At the r2SCAN + dilute-defect thermodynamics level, Ti$_{\mathrm{i}}$ in TiAl$_2$ [Cmmm] (open-site interstitial, not a dumbbell, lowest such configuration found, a < b) (remark: not checked against measurements; uses lower magnetic states in which it wasn't relaxed) shows an effective (Arrhenius) formation energy at 300 °C (stoichiometric crystal) of 4.30 eV, an effective (Arrhenius) formation energy at 300 °C (0.2 at.% excess Al) of 5.08 eV and an effective (Arrhenius) formation energy at 300 °C (0.2 at.% excess Ti) of 3.53 eV.
At the PBEsol + dilute-defect thermodynamics level, Vac$_{\mathrm{Al}}$ in ZrAl$_3$ [I4/mmm] (DO23 phase, 4-fold site with 4mm symmetry) (remark: the same calculation in r2SCAN missed its lab check on diffusion in compounds) shows an effective (Arrhenius) formation energy at 300 °C (stoichiometric crystal) of 1.62 eV, an effective (Arrhenius) formation energy at 300 °C (0.2 at.% excess Al) of 2.09 eV and an effective (Arrhenius) formation energy at 300 °C (0.2 at.% excess Zr) of 1.23 eV.
According to r2SCAN + dilute-defect thermodynamics, W_Al antisite paired with an Al interstitial in WAl$_5$ [P6$_3$22] (most stable of the geometries considered) (remark: not checked against measurements) has an effective (Arrhenius) formation energy at 300 °C (stoichiometric crystal) of 6.25 eV, an effective (Arrhenius) formation energy at 300 °C (0.2 at.% excess Al) of 7.47 eV and an effective (Arrhenius) formation energy at 300 °C (0.2 at.% excess W) of 4.75 eV.
According to PBEsol + dilute-defect thermodynamics, Al$_{\mathrm{i}}$ in Al$_2$Pt [Fm$\bar{3}$m] (interstitial void site, not a split interstitial, lowest-energy configuration found) (remark: not checked against measurements) has an effective (Arrhenius) formation energy at 300 °C (stoichiometric crystal) of 0.36 eV, an effective (Arrhenius) formation energy at 300 °C (0.2 at.% excess Al) of 0.00 eV and an effective (Arrhenius) formation energy at 300 °C (0.2 at.% excess Pt) of 0.54 eV.